At the transition-state theory on rev-vdW-DF2//r²SCAN+rVV10 level, the etch step (*Si)2(*SiCl)SiCl → the surface without it + SiCl2(g) (SiCl2 leaving, with its neighbour's Cl; biaxially strained by -2%) on Si(100)-(2×1):Cl with one Cl per dimer atom (computational cell spanning 1.14 nm² in the surface plane) (remark: r2SCAN+rVV10 missed its lab check on barriers; for the first to leave a perfect terrace; the products lie above the transition state) shows a log10 rate constant for passage through the transition state (s⁻¹, T = 25 °C) of -50.9, a log10 rate constant for passage through the transition state (s⁻¹, T = 250 °C) of -22.4 and a log10 rate constant for passage through the transition state (s⁻¹, T = 600 °C) of -7.1.
According to transition-state theory on RPBE//r²SCAN+rVV10, the reaction O-WCl4* + AlHMe2 → O-WHCl3* + AlMe2Cl (ligand swap with a co-reactant; following O-H* + WCl5 → O-WCl4* + HCl; the grafted W is bonded to one O and one OH of the surface) on α-cristobalite SiO2(101) with 4.9 single silanols per nm² (1.63 nm² cell) (remark: not checked against measurements; the products lie above the transition state) has a log10 of the rate constant in s⁻¹ from the adsorbed state at 100 °C of 8.6, a log10 of the rate constant in s⁻¹ from the adsorbed state at 200 °C of 9.4, a log10 of the rate constant in s⁻¹ from the adsorbed state at 300 °C of 9.9 and a log10 of the rate constant in s⁻¹ from the adsorbed state at 400 °C of 10.2.
At the transition-state theory on HSE06-D3(BJ)//r²SCAN+rVV10 with a ωB97M-V cluster correction level, the reaction SiCl3* + H* → SiCl2* + HCl(g) (elimination from an adsorbed fragment; the group's Cl leaves with the other site's H, and its Si atom bonds to that site) at two bonded surface atoms (Ge-SiCl3 and Ge-H) on otherwise H-terminated Si(110) (calculated in a cell of 1.25 square nanometers) (remark: not checked against measurements; the saddle may be that of another motion) shows a log_10 of the elementary rate constant k in s⁻¹ for passage over the barrier at T = 400 °C of -6.6, a log_10 of the elementary rate constant k in s⁻¹ for passage over the barrier at T = 600 °C of -1.8, a log_10 of the elementary rate constant k in s⁻¹ for passage over the barrier at T = 800 °C of 1.3 and a log_10 of the elementary rate constant k in s⁻¹ for passage over the barrier at T = 1000 °C of 3.3.